Calculated properties

TiVRu2Si4 in P4/mmm
functional: optB86b-vdW
remark: doubtful: it includes the strain energy of another functional's geometry
formation energy: -0.42 eV per atom

VPtGa in F-43m
functional: r²SCAN
formation energy: -0.54 eV per atom

Y2PtGe in No. 38
functional: r²SCAN
formation energy: -1.20 eV per atom

Cs2SrMnI6 in No. 225
functional: r2SCAN+rVV10
formation energy: -1.78 eV per atom

Sr4GeSI2 in P2/m
functional: PET-OMat-S (machine-learned potential)
formation energy: -1.43 eV per atom

BaCa2Mg in No. 225
functional: SCAN
formation energy: 0.03 eV per atom

Cs2ZnMgI2Br4 in I4/mmm
functional: MACE-MPA-0+D3(BJ) (machine-learned potential)
formation energy: -1.57 eV per atom

Au3In2Sn in No. 155
functional: HSE
formation energy: -0.07 eV per atom